First-principles data

Hg (quicksilver) (No. 191), at the r2SCAN equilibrium geometry | LAK (remark: the lattice has imaginary phonons at 295 K in one or more functionals) | mean Fermi velocity: 11.4 ×10⁵ m/s
Ca3Hg2 (P4/mbm), r2SCAN structure | LAK | mean Fermi velocity: 5.53 ×10⁵ m/s
anyuiite (AuPb2), at the r2SCAN equilibrium geometry | r²SCAN + SOC | mean Fermi velocity: 8.30 ×10⁵ m/s
Y5S7 (C2/m), r2SCAN structure, axes b < c < a | HSE06 hybrid DFT | mean Fermi velocity: 6.82 ×10⁵ m/s